{"compound": "In₃BiTe₂", "space_group": "I4/mmm, no. 139", "method": "Boltzmann equation in r2SCAN+rVV10", "share of the lattice thermal conductivity that is tunnelling between modes at 300 K by the Boltzmann equation in r2SCAN [%]": 6.37, "mean width of the phonons, as a share of their frequency, in r2SCAN with dispersion forces at 300 K [%]": 3.7}
{"compound": "In2AlAs3", "space_group": "I-4m2", "method": "Boltzmann equation in r2SCAN+rVV10", "share of the lattice thermal conductivity that is tunnelling between modes at 300 K by the Boltzmann equation in r2SCAN [%]": 0.43, "ratio of the best direction's lattice thermal conductivity to the worst's at 300 K by the Boltzmann equation in r2SCAN": 1.58, "lattice thermal conductivity in its worst direction at 300 K by the Boltzmann equation in r2SCAN [W/(m K)]": 12.76, "mean width of the phonons, as a share of their frequency, at 300 K by the Boltzmann equation in r2SCAN [%]": 0.65, "mean lattice thermal conductivity in r2SCAN with dispersion forces at 300 K [W/(m K)]": 17.73}
{"compound": "GaSbS₄", "space_group": "P2/m, no. 10", "method": "Boltzmann equation in r2SCAN+rVV10", "share of the lattice thermal conductivity that is tunnelling between modes at 300 K by the Boltzmann equation in r2SCAN [%]": 2.89, "ratio of the lattice thermal conductivity in r2SCAN with dispersion forces at 300 K in the best direction to that in the worst": 4.39, "lattice thermal conductivity in its worst direction at 300 K by the Boltzmann equation in r2SCAN [W/(m K)]": 1.92, "mean width of the phonons, as a share of their frequency, in r2SCAN with dispersion forces at 300 K [%]": 3.0, "mean lattice thermal conductivity at 300 K by the Boltzmann equation in r2SCAN [W/(m K)]": 5.81}
{"compound": "GaBe₂AgS₄", "space_group": "I4̄2m, no. 121", "method": "Boltzmann equation in r2SCAN", "share of the lattice thermal conductivity that is tunnelling between modes at 300 K by the Boltzmann equation in r2SCAN [%]": 1.68, "ratio of the best direction's lattice thermal conductivity to the worst's at 300 K by the Boltzmann equation in r2SCAN": 1.36, "lattice thermal conductivity in its worst direction at 300 K by the Boltzmann equation in r2SCAN [W/(m K)]": 6.11, "mean width of the phonons, as a share of their frequency, in r2SCAN at 300 K [%]": 1.0, "mean lattice thermal conductivity at 300 K by the Boltzmann equation in r2SCAN [W/(m K)]": 7.59}
{"compound": "cubic spinel In₂CdO₄", "method": "Boltzmann equation in r2SCAN", "share of the lattice thermal conductivity that is tunnelling between modes at 300 K by the Boltzmann equation in r2SCAN [%]": 3.00, "ratio of the best direction's lattice thermal conductivity to the worst's at 300 K by the Boltzmann equation in r2SCAN": 1.00, "lattice thermal conductivity in its worst direction at 300 K by the Boltzmann equation in r2SCAN [W/(m K)]": 16.51, "mean width of the phonons, as a share of their frequency, at 300 K by the Boltzmann equation in r2SCAN [%]": 1.40, "mean lattice thermal conductivity at 300 K by the Boltzmann equation in r2SCAN [W/(m K)]": 16.51, "mean lattice thermal conductivity in r2SCAN at 300 K in grains of 20 nm [W/(m K)]": 3.91}
{"compound": "Al₂Cu₂Te₃S", "space_group": "C2, no. 5", "method": "Boltzmann equation in r2SCAN", "share of the lattice thermal conductivity that is tunnelling between modes at 300 K by the Boltzmann equation in r2SCAN [%]": 0.87, "ratio of the best direction's lattice thermal conductivity to the worst's at 300 K by the Boltzmann equation in r2SCAN": 1.22, "lattice thermal conductivity in its worst direction at 300 K by the Boltzmann equation in r2SCAN [W/(m K)]": 6.26, "mean width of the phonons, as a share of their frequency, at 300 K by the Boltzmann equation in r2SCAN [%]": 1.82, "mean lattice thermal conductivity at 300 K by the Boltzmann equation in r2SCAN [W/(m K)]": 6.92}
{"compound": "chalcopyrite CuBSe₂", "space_group": "I4̄2d, no. 122", "method": "Boltzmann equation in r2SCAN", "share of the lattice thermal conductivity that is tunnelling between modes at 300 K by the Boltzmann equation in r2SCAN [%]": 2.65, "ratio of the best direction's lattice thermal conductivity to the worst's at 300 K by the Boltzmann equation in r2SCAN": 1.15, "lattice thermal conductivity in its worst direction at 300 K by the Boltzmann equation in r2SCAN [W/(m K)]": 6.91, "mean width of the phonons, as a share of their frequency, at 300 K by the Boltzmann equation in r2SCAN [%]": 1.39, "mean lattice thermal conductivity at 300 K by the Boltzmann equation in r2SCAN [W/(m K)]": 7.24}
{"compound": "SrZnAs2O7", "space_group": "P21/c", "method": "Boltzmann equation in r2SCAN", "share of the lattice thermal conductivity that is tunnelling between modes at 300 K by the Boltzmann equation in r2SCAN [%]": 18.87, "ratio of the best direction's lattice thermal conductivity to the worst's at 300 K by the Boltzmann equation in r2SCAN": 1.51, "lattice thermal conductivity in its worst direction at 300 K by the Boltzmann equation in r2SCAN [W/(m K)]": 1.70, "mean width of the phonons, as a share of their frequency, at 300 K by the Boltzmann equation in r2SCAN [%]": 2.47, "mean lattice thermal conductivity in r2SCAN at 300 K [W/(m K)]": 2.15}
{"compound": "pyrophyllite dehydroxylate (Al₂Si₄O₁₁)", "method": "Boltzmann equation in r2SCAN+rVV10", "share of the lattice thermal conductivity that is tunnelling between modes at 300 K by the Boltzmann equation in r2SCAN [%]": 7.83, "mean width of the phonons, as a share of their frequency, at 300 K by the Boltzmann equation in r2SCAN [%]": 2.58, "mean lattice thermal conductivity at 300 K by the Boltzmann equation in r2SCAN [W/(m K)]": 7.46, "mean lattice thermal conductivity in r2SCAN with dispersion forces at 300 K in grains of 20 nm [W/(m K)]": 4.81}
{"compound": "BaSrO2", "space_group": "R-3m", "method": "Boltzmann equation in r2SCAN", "share of the lattice thermal conductivity that is tunnelling between modes at 300 K by the Boltzmann equation in r2SCAN [%]": 5.76, "ratio of the best direction's lattice thermal conductivity to the worst's at 300 K by the Boltzmann equation in r2SCAN": 1.01, "lattice thermal conductivity in its worst direction at 300 K by the Boltzmann equation in r2SCAN [W/(m K)]": 3.91, "mean width of the phonons, as a share of their frequency, at 300 K by the Boltzmann equation in r2SCAN [%]": 4.68, "mean lattice thermal conductivity in r2SCAN at 300 K [W/(m K)]": 3.93}
{"compound": "Ga₂CaS₄", "space_group": "Cccm, no. 66", "method": "Boltzmann equation in r2SCAN", "share of the lattice thermal conductivity that is tunnelling between modes at 300 K by the Boltzmann equation in r2SCAN [%]": 6.26, "ratio of the best direction's lattice thermal conductivity to the worst's at 300 K by the Boltzmann equation in r2SCAN": 2.88, "lattice thermal conductivity in r2SCAN at 300 K in the worst direction [W/(m K)]": 1.89, "mean width of the phonons, as a share of their frequency, at 300 K by the Boltzmann equation in r2SCAN [%]": 2.35, "mean lattice thermal conductivity at 300 K by the Boltzmann equation in r2SCAN [W/(m K)]": 3.09}
{"compound": "Zn4Te3Se", "space_group": "R3m", "method": "Boltzmann equation in r2SCAN", "share of the lattice thermal conductivity that is tunnelling between modes at 300 K by the Boltzmann equation in r2SCAN [%]": 2.00, "ratio of the best direction's lattice thermal conductivity to the worst's at 300 K by the Boltzmann equation in r2SCAN": 1.10, "lattice thermal conductivity in its worst direction at 300 K by the Boltzmann equation in r2SCAN [W/(m K)]": 9.28, "mean width of the phonons, as a share of their frequency, at 300 K by the Boltzmann equation in r2SCAN [%]": 1.20, "mean lattice thermal conductivity in r2SCAN at 300 K [W/(m K)]": 9.91}
{"compound": "In6TeO12", "space_group": "R-3", "method": "Boltzmann equation in r2SCAN", "share of the lattice thermal conductivity that is tunnelling between modes at 300 K by the Boltzmann equation in r2SCAN [%]": 10.00, "ratio of the best direction's lattice thermal conductivity to the worst's at 300 K by the Boltzmann equation in r2SCAN": 1.30, "lattice thermal conductivity in its worst direction at 300 K by the Boltzmann equation in r2SCAN [W/(m K)]": 4.63, "mean width of the phonons, as a share of their frequency, at 300 K by the Boltzmann equation in r2SCAN [%]": 2.40, "mean lattice thermal conductivity in r2SCAN at 300 K [W/(m K)]": 5.09}
{"compound": "Sc2TeO6", "space_group": "P321", "method": "Boltzmann equation in r2SCAN", "share of the lattice thermal conductivity that is tunnelling between modes at 300 K by the Boltzmann equation in r2SCAN [%]": 7.38, "ratio of the best direction's lattice thermal conductivity to the worst's at 300 K by the Boltzmann equation in r2SCAN": 1.14, "lattice thermal conductivity in its worst direction at 300 K by the Boltzmann equation in r2SCAN [W/(m K)]": 6.92, "mean width of the phonons, as a share of their frequency, at 300 K by the Boltzmann equation in r2SCAN [%]": 1.31, "mean lattice thermal conductivity at 300 K by the Boltzmann equation in r2SCAN [W/(m K)]": 7.24, "mean lattice thermal conductivity in r2SCAN at 300 K in grains of 20 nm [W/(m K)]": 2.58}
{"compound": "ZrMgN₂", "space_group": "I4₁/amd, no. 141", "method": "Boltzmann equation in r2SCAN+rVV10", "share of the lattice thermal conductivity that is tunnelling between modes at 300 K by the Boltzmann equation in r2SCAN [%]": 3.25, "ratio of the best direction's lattice thermal conductivity to the worst's at 300 K by the Boltzmann equation in r2SCAN": 1.25, "lattice thermal conductivity in r2SCAN with dispersion forces at 300 K in the worst direction [W/(m K)]": 11.6, "mean width of the phonons, as a share of their frequency, at 300 K by the Boltzmann equation in r2SCAN [%]": 1.65, "mean lattice thermal conductivity at 300 K by the Boltzmann equation in r2SCAN [W/(m K)]": 13.54}
{"compound": "Sn₂CdBeAs₄", "space_group": "I4̄, no. 82", "method": "Boltzmann equation in r2SCAN", "share of the lattice thermal conductivity that is tunnelling between modes at 300 K by the Boltzmann equation in r2SCAN [%]": 0.38, "ratio of the best direction's lattice thermal conductivity to the worst's at 300 K by the Boltzmann equation in r2SCAN": 1.17, "lattice thermal conductivity in its worst direction at 300 K by the Boltzmann equation in r2SCAN [W/(m K)]": 11.03, "mean width of the phonons, as a share of their frequency, at 300 K by the Boltzmann equation in r2SCAN [%]": 0.54, "mean lattice thermal conductivity in r2SCAN at 300 K [W/(m K)]": 12.3}
{"compound": "zinc-blende BePo", "method": "Boltzmann equation in r2SCAN", "share of the lattice thermal conductivity that is tunnelling between modes at 300 K by the Boltzmann equation in r2SCAN [%]": 0.26, "ratio of the best direction's lattice thermal conductivity to the worst's at 300 K by the Boltzmann equation in r2SCAN": 1.00, "lattice thermal conductivity in r2SCAN at 300 K in the worst direction [W/(m K)]": 49.2, "mean width of the phonons, as a share of their frequency, at 300 K by the Boltzmann equation in r2SCAN [%]": 0.61, "mean lattice thermal conductivity at 300 K by the Boltzmann equation in r2SCAN [W/(m K)]": 49.22}
{"compound": "Mg₂Si₂AsP₃", "space_group": "C2, no. 5", "method": "Boltzmann equation in r2SCAN", "share of the lattice thermal conductivity that is tunnelling between modes at 300 K by the Boltzmann equation in r2SCAN [%]": 0.54, "ratio of the best direction's lattice thermal conductivity to the worst's at 300 K by the Boltzmann equation in r2SCAN": 1.21, "lattice thermal conductivity in its worst direction at 300 K by the Boltzmann equation in r2SCAN [W/(m K)]": 18.44, "mean width of the phonons, as a share of their frequency, at 300 K by the Boltzmann equation in r2SCAN [%]": 0.62, "mean lattice thermal conductivity at 300 K by the Boltzmann equation in r2SCAN [W/(m K)]": 19.93, "mean lattice thermal conductivity in r2SCAN at 300 K in grains of 20 nm [W/(m K)]": 4.23}
{"compound": "Ca₂Sr₂Sb₂O", "space_group": "I4/mmm, no. 139", "method": "Boltzmann equation in r2SCAN", "share of the lattice thermal conductivity that is tunnelling between modes at 300 K by the Boltzmann equation in r2SCAN [%]": 3.78, "ratio of the best direction's lattice thermal conductivity to the worst's at 300 K by the Boltzmann equation in r2SCAN": 2.35, "lattice thermal conductivity in its worst direction at 300 K by the Boltzmann equation in r2SCAN [W/(m K)]": 2.06, "mean width of the phonons, as a share of their frequency, at 300 K by the Boltzmann equation in r2SCAN [%]": 2.88, "mean lattice thermal conductivity in r2SCAN at 300 K [W/(m K)]": 3.92}
{"compound": "pseudowollastonite-type SrSiO₃", "method": "Boltzmann equation in r2SCAN", "share of the lattice thermal conductivity that is tunnelling between modes at 300 K by the Boltzmann equation in r2SCAN [%]": 11.35, "ratio of the lattice thermal conductivity in r2SCAN at 300 K in the best direction to that in the worst": 1.41, "lattice thermal conductivity in r2SCAN at 300 K in the worst direction [W/(m K)]": 2.63, "mean width of the phonons, as a share of their frequency, in r2SCAN at 300 K [%]": 2.2, "mean lattice thermal conductivity at 300 K by the Boltzmann equation in r2SCAN [W/(m K)]": 3.00}
{"compound": "chalcopyrite GaAgSe₂", "method": "Boltzmann equation in r2SCAN+rVV10", "share of the lattice thermal conductivity that is tunnelling between modes at 300 K by the Boltzmann equation in r2SCAN [%]": 20.03, "ratio of the best direction's lattice thermal conductivity to the worst's at 300 K by the Boltzmann equation in r2SCAN": 1.14, "lattice thermal conductivity in its worst direction at 300 K by the Boltzmann equation in r2SCAN [W/(m K)]": 0.61, "mean width of the phonons, as a share of their frequency, at 300 K by the Boltzmann equation in r2SCAN [%]": 5.53, "mean lattice thermal conductivity in r2SCAN with dispersion forces at 300 K [W/(m K)]": 0.669, "measured": "thermal conductivity = 1 W/(m K) (chalcopyrite)"}
{"compound": "TiHf₂O₆", "space_group": "P4₂/mnm, no. 136", "method": "Boltzmann equation in r2SCAN", "share of the lattice thermal conductivity that is tunnelling between modes at 300 K by the Boltzmann equation in r2SCAN [%]": 7.58, "ratio of the best direction's lattice thermal conductivity to the worst's at 300 K by the Boltzmann equation in r2SCAN": 1.16, "lattice thermal conductivity in its worst direction at 300 K by the Boltzmann equation in r2SCAN [W/(m K)]": 7.11, "mean width of the phonons, as a share of their frequency, at 300 K by the Boltzmann equation in r2SCAN [%]": 3.17, "mean lattice thermal conductivity in r2SCAN at 300 K [W/(m K)]": 7.5}
{"compound": "Cu2CdSnTe2Se2", "space_group": "Fmm2", "method": "Boltzmann equation in r2SCAN+rVV10", "share of the lattice thermal conductivity that is tunnelling between modes at 300 K by the Boltzmann equation in r2SCAN [%]": 2.38, "mean width of the phonons, as a share of their frequency, at 300 K by the Boltzmann equation in r2SCAN [%]": 3.14}
{"compound": "Bi₂Ba₄O", "space_group": "I4mm, no. 107", "method": "Boltzmann equation in r2SCAN", "share of the lattice thermal conductivity that is tunnelling between modes at 300 K by the Boltzmann equation in r2SCAN [%]": 9.00, "ratio of the best direction's lattice thermal conductivity to the worst's at 300 K by the Boltzmann equation in r2SCAN": 2.07, "lattice thermal conductivity in its worst direction at 300 K by the Boltzmann equation in r2SCAN [W/(m K)]": 0.71, "mean width of the phonons, as a share of their frequency, at 300 K by the Boltzmann equation in r2SCAN [%]": 3.70, "mean lattice thermal conductivity at 300 K by the Boltzmann equation in r2SCAN [W/(m K)]": 1.22}
{"compound": "YAsTe", "space_group": "Pnma", "method": "Boltzmann equation in r2SCAN+rVV10", "share of the lattice thermal conductivity that is tunnelling between modes at 300 K by the Boltzmann equation in r2SCAN [%]": 2.25, "ratio of the lattice thermal conductivity in r2SCAN with dispersion forces at 300 K in the best direction to that in the worst": 1.71, "lattice thermal conductivity in r2SCAN with dispersion forces at 300 K in the worst direction [W/(m K)]": 4.22, "mean width of the phonons, as a share of their frequency, in r2SCAN with dispersion forces at 300 K [%]": 0.7, "mean lattice thermal conductivity at 300 K by the Boltzmann equation in r2SCAN [W/(m K)]": 5.59}
{"compound": "karrooite (Ti₂MgO₅)", "method": "Boltzmann equation in r2SCAN", "share of the lattice thermal conductivity that is tunnelling between modes at 300 K by the Boltzmann equation in r2SCAN [%]": 7.20, "ratio of the best direction's lattice thermal conductivity to the worst's at 300 K by the Boltzmann equation in r2SCAN": 1.17, "lattice thermal conductivity in r2SCAN at 300 K in the worst direction [W/(m K)]": 9.22, "mean width of the phonons, as a share of their frequency, at 300 K by the Boltzmann equation in r2SCAN [%]": 2.87, "mean lattice thermal conductivity at 300 K by the Boltzmann equation in r2SCAN [W/(m K)]": 9.88}
{"compound": "GaPr₃Se₂", "space_group": "Immm, no. 71", "method": "Boltzmann equation in r2SCAN", "share of the lattice thermal conductivity that is tunnelling between modes at 300 K by the Boltzmann equation in r2SCAN [%]": 0.66, "mean width of the phonons, as a share of their frequency, at 300 K by the Boltzmann equation in r2SCAN [%]": 0.47}
{"compound": "Lu2Te3", "space_group": "Fddd", "method": "Boltzmann equation in r2SCAN", "share of the lattice thermal conductivity that is tunnelling between modes at 300 K by the Boltzmann equation in r2SCAN [%]": 6.68, "ratio of the best direction's lattice thermal conductivity to the worst's at 300 K by the Boltzmann equation in r2SCAN": 1.15, "lattice thermal conductivity in its worst direction at 300 K by the Boltzmann equation in r2SCAN [W/(m K)]": 2.20, "mean width of the phonons, as a share of their frequency, at 300 K by the Boltzmann equation in r2SCAN [%]": 1.21, "mean lattice thermal conductivity in r2SCAN at 300 K [W/(m K)]": 2.3}
{"compound": "SrCaPb", "space_group": "Pnma", "method": "Boltzmann equation in r2SCAN", "share of the lattice thermal conductivity that is tunnelling between modes at 300 K by the Boltzmann equation in r2SCAN [%]": 4.00, "ratio of the best direction's lattice thermal conductivity to the worst's at 300 K by the Boltzmann equation in r2SCAN": 1.16, "lattice thermal conductivity in its worst direction at 300 K by the Boltzmann equation in r2SCAN [W/(m K)]": 1.33, "mean width of the phonons, as a share of their frequency, at 300 K by the Boltzmann equation in r2SCAN [%]": 1.60, "mean lattice thermal conductivity at 300 K by the Boltzmann equation in r2SCAN [W/(m K)]": 1.40}
{"compound": "Ga₅CuSe₈", "space_group": "P4̄2m, no. 111", "method": "Boltzmann equation in r2SCAN", "share of the lattice thermal conductivity that is tunnelling between modes at 300 K by the Boltzmann equation in r2SCAN [%]": 2.00, "ratio of the lattice thermal conductivity in r2SCAN at 300 K in the best direction to that in the worst": 1.54, "lattice thermal conductivity in r2SCAN at 300 K in the worst direction [W/(m K)]": 4.75, "mean width of the phonons, as a share of their frequency, in r2SCAN at 300 K [%]": 1.0, "mean lattice thermal conductivity at 300 K by the Boltzmann equation in r2SCAN [W/(m K)]": 6.46}
{"compound": "olivine-type Mg2SiS4", "space_group": "Pnma", "method": "Boltzmann equation in r2SCAN", "share of the lattice thermal conductivity that is tunnelling between modes at 300 K by the Boltzmann equation in r2SCAN [%]": 9.05, "ratio of the best direction's lattice thermal conductivity to the worst's at 300 K by the Boltzmann equation in r2SCAN": 2.04, "lattice thermal conductivity in its worst direction at 300 K by the Boltzmann equation in r2SCAN [W/(m K)]": 3.21, "mean width of the phonons, as a share of their frequency, at 300 K by the Boltzmann equation in r2SCAN [%]": 1.49, "mean lattice thermal conductivity at 300 K by the Boltzmann equation in r2SCAN [W/(m K)]": 4.69}
{"compound": "VCu₃Te₄", "space_group": "P4̄3m, no. 215", "method": "Boltzmann equation in r2SCAN", "share of the lattice thermal conductivity that is tunnelling between modes at 300 K by the Boltzmann equation in r2SCAN [%]": 0.78, "ratio of the best direction's lattice thermal conductivity to the worst's at 300 K by the Boltzmann equation in r2SCAN": 1.00, "lattice thermal conductivity in its worst direction at 300 K by the Boltzmann equation in r2SCAN [W/(m K)]": 6.37, "mean width of the phonons, as a share of their frequency, at 300 K by the Boltzmann equation in r2SCAN [%]": 0.79, "mean lattice thermal conductivity at 300 K by the Boltzmann equation in r2SCAN [W/(m K)]": 6.37}